With HSEsol, we obtain for V8Rh (I4/mmm) (+1.2% [001] uniaxial strain) a density of states within about 0.2 eV of the Fermi level of 0.743 states/eV per atom, an energy relative to the unstrained cell of 1.461 meV/atom and a uniaxial stress, positive in tension of 3.469 GPa.